Computed values

PET-MAD-S 1.6 (machine-learned potential) run on Ta5Se4 (space group I4/m) finished: E_f = -0.58 eV per atom
DFT (r2SCAN) run on Cu2Mo2O7 (space group P-1) finished: unit-cell parameter a = 5.977 angstrom, lattice parameter b = 7.110 angstrom, unit cell dimension c = 7.365 angstrom, mass density = 5.324 g/cm³, average nearest-neighbor distance = 1.811 angstrom, mean Mo–neighbor distance (4 nearest neighbors) = 1.842 angstrom
vdW-DF-cx run on YHf5N6 (space group C2/m), (010) facet, 14.5 Å thin film (remark: doubtful) finished: DOS within ~0.2 eV of EF = 0.376 states/eV per atom
DFT-PBEsol run on InTaO3 (space group C2/m), (110) facet, 12.5 Å thin film finished: IP = 5.68 eV
r2SCAN+rVV10 run on BaPb2C2O6F2 (space group R-3m), Cu_Pb center, 1 in every 8 substituted finished: calculated widest band gap in the vicinity of the Fermi level = 2.767 eV, calculated gap between the highest occupied and lowest unoccupied levels = 1.347 eV
vdW-DF-cx run on Sc6ReO12 (space group R-3) finished: max. atomic spin moment ms = 0.657 μ_B
HISS run on KNaGdTaO5 (space group P4/nmm) finished: calculated Eg = 5.57 eV
DFT (r2SCAN) run on BaGeP2 (space group I-42d), (110) surface, 5.1 Å film finished: IP = 4.27 eV
hybrid DFT (HSE06) run on MgYAuAg, slab model of the (110) surface, film thickness ~7 Å finished: calculated Eg = 0.00 eV
DFT (r2SCAN) run on Cu2Ni3Ge2 (space group R-3m) finished: DOS within ~0.4 eV of EF = 0.437 states/eV per atom
DFT-PBEsol run on Ca3As2P (space group P-62m), Li substituting for Ca (site 2 of 2), 1 in 18 finished: DOS within ~0.4 eV of EF = 0.186 states/eV per atom
hybrid DFT (HSE06) run on AgIBr2 (space group C2/m) finished: V/N = 34.0 Å3/atom
DFT-PBEsol run on V6CrGe (space group Pm-3), neutral V vacancy, 32-atom cell finished: DOS within ~0.4 eV of EF = 1.039 states/eV per atom
DFT-PBEsol run on RbO4I (space group I4_1/a) (remark: doubtful: two programs disagree under PBEsol) finished: calculated Eg = 2.33 eV
DFT (r2SCAN) run on Ta2Nb2Ir5 (space group Immm) (remark: doubtful: the cells may differ in a second way, such as a distortion that only some of them made, so their differences needn't come from the stated change) finished: unit-cell parameter a = 3.923 angstrom, lattice parameter b = 8.359 angstrom, unit cell dimension c = 8.688 angstrom
DFT-PBEsol run on In2AlSb3 (space group Pmmn), V_In^{0} center (site 2 of 2), 24-atom supercell finished: mean radial displacement of the defect's first coordination shell (positive outward) = -0.202 angstrom, greatest distance moved by any host atom = 0.682 angstrom
DFT-PBEsol run on CrRh2 (space group P-62m) finished: elastic modulus C33 = 477.4 GPa, elastic modulus C44 = 116.4 GPa, VRH Poisson's ratio = 0.301, aggregate compressional wave velocity VP = 6.488 km s⁻¹, transverse sound velocity vt of the polycrystalline aggregate = 3.460 km s⁻¹, elastic-constant Debye temperature TD = 492.0 K
DFT-PBEsol run on YTe2 (space group P4/nmm) finished: DOS within ~0.2 eV of EF = 0.189 states/eV per atom
DFT (r2SCAN) run on Co2NiCu5 (space group Pmm2), Cu_Ni^{0} center, 32-atom supercell finished: DOS within ~0.4 eV of EF = 0.563 states/eV per atom, DOS spin polarization near EF = -35.78 %, total spin moment per cell = 14.52 μ_B, max. atomic spin moment ms = 1.918 μ_B
DFT (r2SCAN) run on Ag2In3Bi (space group Fmm2), Bi_In^{0} center (next to 4 Ag, 3 Bi and 8 In), 36-atom supercell, elemental reference states finished: defect formation energy = 0.43 eV
mBEEF run on ZnIn2SnO6 (space group R3), neutral Sn interstitial, 40-atom cell finished: calculated widest band gap in the vicinity of the Fermi level = 0.858 eV, calculated gap between the highest occupied and lowest unoccupied levels = 0.625 eV
AM05 run on In2GaP2As (space group P-3m1), (11-20) facet, 9.5 Å thin film finished: work function = 4.73 eV
optB88-vdW run on Y2RuAgC (space group P4/mmm), Ta substituting for Y, 1 in 12 (remark: doubtful: it includes the strain energy of another functional's geometry) finished: ΔE_sub = 1.87 eV
v2-sregTM run on K4PdAs2 (space group R-3m), (11-20) facet, 8.3 Å thin film finished: work function = 2.81 eV